Calculated properties

[RPBE//rev-vdW-DF2] the reaction Ir(C2H4)2(acac)* → Ir(C2H4)(acac)* + C2H4* on Ir(211) precovered with 7.7 NH per nm², 1.82 nm² cell, acac: acetylacetonate (remark: the barrier may be far too high, as the path may not begin at the reactant's lowest pose; the reactant is unbound in this method, so this means little): forward barrier E_a,fwd, referenced to the adsorbed reactant = 0.68 eV
[r2SCAN ΔSCF on r2SCAN+rVV10 geometries] hydroxylated monoclinic HfO2(001), with 7.6 bridging OH per nm², P atom (bonded to 3 H, and to Hf of the surface) of intact adsorbed PH3, coverage 0.95 per nm² (remark: not checked against measurements): P 2p3/2 core-level shift with respect to P bound to 3 H atoms in gaseous PH3 = -0.47 eV, initial-state component of the P 2p3/2 binding energy shift with respect to P coordinated by 3 H atoms in gaseous PH3 = 1.09 eV, final-state component ΔE_final of the P 2p3/2 shift from P bonded to 3 H in PH3 gas = -1.56 eV
[ωB97X-D3(BJ)] gaseous Mo(SiCl3)Br3: μ_tot = 2.17 D
[HSE06] wurtzite AlN (P63mc, #186), (B(Al) + O(N)) complex, charge 0, spin 1/2, about Cs symmetry, nucleus: Al with 4 N at 1.87 to 1.92 Å, 3.09 Å from the atom with the most spin, mean of 2 alike (remark: the isotropic part lacks core polarization): ²⁷Al principal hyperfine constant A_ii (smallest in magnitude) = 13.6 MHz, principal ²⁷Al hyperfine coupling of second-largest magnitude = 14.2 MHz, largest-magnitude principal component of A(²⁷Al) = 17.4 MHz